DFT results

formula & space group & system & method & remark & result \\
\hline
InBiS3 & - & atomically thin sheet, lattice parameters set to BiInSe3 values & SCAN & doubtful & EA 5.21 eV \\
InGa3Al2N6 & P-4m2 & -1.5% biaxial strain in the (110) plane & PET-OMat-S (machine-learned potential) & - & lowest zone-center optical phonon frequency (negative if imaginary) 93.52 1/cm \\
Al3Ga2InSb6 & Pm, no. 6 & - & HSE06@PBE & - & calculated VBM–CBM gap 1.12 eV \\
Fe3Ni3Si2 & Pmmm & +2% biaxial strain in the (100) plane, other dimensions held & DFT (PBEsol) & - & near-Fermi-level density of states (DOS, window half-width ≈ 0.2 eV) 0.691 states/eV per atom; DOS spin polarization near EF -49.90 %; maximum site-projected spin moment 2.255 μ_B \\
Ti2SrBaO6 & Fm-3m, no. 225 & - & DFT (PBEsol) & doubtful & formation enthalpy -3.20 eV/atom \\
MoTaS3Te & P3m1, no. 156 & - & DFT-LDA & - & formation enthalpy -0.86 eV/atom \\
TiHfSrBaO6 & Pmmm, no. 47 & ε_[001] = -1%, uniaxial & DFT (PBEsol) & - & unit cell dimension a 4.060 Å; lattice constant b 5.706 Å; length of lattice vector c 5.634 Å; density 6.963 g/cm3; mean nearest-neighbour distance 2.146 Å; shortest center-to-vertex distance in the O coordination polyhedron 1.947 Å \\
TiBi2PbO6 & R3, no. 146 & - & r2SCAN meta-GGA & - & CBM effective mass 0.94 m₀ \\